First-principles data

We ran DFT-r2SCAN on Ga_Al at the Σ7 (321)[-111] STGB in fcc Al (Ga boundary coverage Γ = 1/(0.30 nm²), extension normal to the boundary at 0 K with the in-plane lattice clamped, bicrystal with 52 sites, least width 4.9 Å and 14 Å between adjacent boundaries) (remark: a rearranged structure's, as its atoms slid first) and found that its mean transverse (lateral) stress at maximum normal stress, positive in tension is 6.3 GPa and its shear component of the traction on the boundary plane at the maximum normal stress is 0.0 GPa.